formula, symmetry, case, functional, calculated band gap Eg [eV]
ordered CdGeP0.5Sb1.5, C2, -, GGA-PBEsol, 0.0
Sn3Ge4C, P3m1, "(11-20) surface, 8.1 Å film", HISS, 0.0
Sr2Ag(1 0 1) slab, I4/mcm, slab thickness = 15.8 Å, LDA, 0.0
SrInN, -, "slab cut parallel to the (100) plane, ca. 10 Å thick, in the ordered crystal's own setting, outermost In sites occupied by Tl", HSE, 0.0